{"compound": "SnFBr", "space_group": "P21/m", "system": "sheet, 1 layer", "method": "r²SCAN+rVV10", "average nearest-neighbor distance [Å]": 2.303, "vertical distance between the top and bottom atoms [Å]": 3.354, "a [Å]": 4.408, "cell length b [Å]": 6.186}
{"compound": "CsRb2CdF5", "space_group": "Immm", "method": "DD-r²SCANH", "calculated energy gap [eV]": 9.3}